First-principles data

CuSn2V (space group No. 123) by r2SCAN (remark: not the ground state; doubtful) -> ΘD (elastic) 207.4 K